Relaxed structures from a DFT study of F on O's site next to Sr on Hf's site in HfZrO4 (Pc)

They can include metastable forms and reference structures, such as a clean host or a free molecule. Learned potentials proposed many of the starting structures, and made any amorphous part.

A periodic cell (FHf23O95SrZr24, charge -3), relaxed in r2SCAN:
144
Lattice="-5.2808 -10.1022 5.078 -5.2348 5.0511 -10.1561 5.2962 -5.0511 -10.1561" pbc="T T T"
Zr -0.074 -1.086 -17.959
O -1.487 -4.959 -16.561
O -1.365 0.223 -16.537
F -0.762 -2.065 -16.261
Hf -2.484 -1.087 -15.298
Hf -2.439 -6.206 -15.193
Sr 0.133 -3.788 -15.103
O -3.915 -5.292 -14.034
O -3.822 -0.222 -13.995
O -1.244 0.192 -13.978
O -1.67 -2.362 -13.93
O -1.336 -5.017 -13.803
O -4.564 -7.949 -13.429
O -1.898 -7.325 -13.435
O -4.449 -2.857 -13.388
O 0.668 -2.983 -12.781
Zr -2.762 -8.927 -12.693
Zr -5.349 -6.196 -12.709
Zr -0.128 -6.219 -12.669
Zr -2.758 1.166 -12.709
Zr 2.505 -3.881 -12.617
Zr -2.645 -3.655 -12.583
Zr -0.398 -1.3 -12.525
O -4.064 -10.289 -11.476
O -1.374 -9.909 -11.43
O 1.286 -5.299 -11.351
O -3.969 -5.229 -11.422
O 3.924 -4.871 -11.434
O -4.024 -0.165 -11.446
O -1.338 0.305 -11.376
O -1.313 -4.796 -11.321
O -3.324 -7.912 -10.861
O -0.706 -7.24 -10.856
O -5.915 -2.185 -10.868
O -3.321 2.203 -10.885
O -5.922 -7.223 -10.828
O -3.295 -2.951 -10.631
O 2.093 -2.972 -10.6
O -0.517 -2.017 -10.423
Hf -2.417 -11.274 -10.181
Hf 0.204 -8.936 -10.184
Hf -2.429 -6.2 -10.152
Hf 2.823 -6.23 -10.178
Hf -2.412 -1.19 -10.185
Hf -5.061 1.17 -10.173
Hf -5.069 -8.949 -10.149
Hf -5.061 -3.894 -10.132
Hf 0.249 -3.866 -10.116
O -3.792 -10.272 -8.98
O 4.067 -4.803 -8.956
O -1.163 -9.91 -8.897
O -3.832 -5.269 -8.874
O 1.446 -5.255 -8.865
O -6.454 -4.877 -8.89
O -1.186 -4.854 -8.851
O -3.863 -0.174 -8.938
O -6.461 0.206 -8.915
O -1.213 0.236 -8.878
O 0.693 -7.935 -8.385
O 3.348 -7.198 -8.386
O -7.187 -2.182 -8.377
O -4.553 2.204 -8.382
O -1.967 -12.276 -8.341
O -4.579 -7.962 -8.321
O -7.197 -7.204 -8.309
O -1.942 -7.225 -8.326
O -4.609 -2.923 -8.245
O 0.685 -2.937 -8.186
O -1.984 -2.121 -8.209
Zr 2.482 -8.924 -7.66
Zr -0.177 -1.172 -7.655
Zr -0.145 -11.282 -7.64
Zr -2.797 -8.973 -7.645
Zr -5.395 -6.242 -7.611
Zr -0.151 -6.246 -7.615
Zr -8.025 -3.869 -7.637
Zr -2.789 -3.853 -7.594
Zr 2.49 -3.821 -7.641
Zr -5.397 -1.155 -7.584
Zr -2.787 1.164 -7.618
O -3.999 -10.324 -6.359
O 1.195 -10.252 -6.385
O -1.388 -9.897 -6.35
O -9.279 -5.231 -6.369
O 1.204 -5.202 -6.356
O -3.892 -0.317 -6.407
O -4.031 -5.248 -6.327
O -6.654 -4.85 -6.345
O -1.409 -4.865 -6.328
O -1.337 0.231 -6.337
O 1.905 -7.858 -5.889
O -3.228 2.282 -5.91
O -0.698 -12.262 -5.806
O -3.334 -7.923 -5.792
O -5.934 -7.216 -5.769
O -0.698 -7.226 -5.76
O -8.601 -2.845 -5.817
O -5.951 -2.179 -5.752
O -0.69 -2.154 -5.76
O -3.298 -2.918 -5.689
O 1.962 -2.889 -5.729
Hf 0.206 -13.94 -5.138
Hf -2.455 -11.253 -5.079
Hf -5.062 -8.956 -5.097
Hf 0.212 -8.939 -5.087
Hf -7.674 -6.243 -5.098
Hf -2.453 -6.234 -5.087
Hf -5.081 -3.864 -5.065
Hf 0.161 -3.846 -5.099
Hf -2.456 -1.142 -5.081
O -9.089 -5.219 -3.878
O -3.851 -10.297 -3.82
O -1.229 -9.863 -3.825
O -3.831 -5.266 -3.812
O -6.455 -4.883 -3.822
O -1.201 -4.859 -3.824
O -1.176 0.18 -3.825
O -3.76 -0.265 -3.696
O -4.55 -7.947 -3.252
O -7.185 -7.215 -3.284
O 0.697 -2.906 -3.262
O -1.94 -12.191 -3.19
O -1.925 -7.217 -3.247
O -4.585 -2.913 -3.218
O -1.908 -2.189 -3.235
Zr -5.413 -6.252 -2.551
Zr -0.156 -6.225 -2.552
Zr -2.79 -3.871 -2.559
Zr -0.143 -1.186 -2.557
Zr -2.782 -8.936 -2.541
O -4.013 -10.315 -1.28
O -1.376 -9.904 -1.265
O -4.027 -5.252 -1.274
O -1.403 -4.864 -1.276
O -3.315 -7.937 -0.704
O -5.903 -7.205 -0.679
O -3.341 -2.889 -0.705
O -0.708 -2.17 -0.706
Hf -2.437 -11.286 -0.012
Hf -5.084 -8.944 -0.018
Hf -2.443 -6.233 -0.015
O -3.835 -10.296 1.243
O -3.85 -5.258 1.235
O -4.597 -7.95 1.828
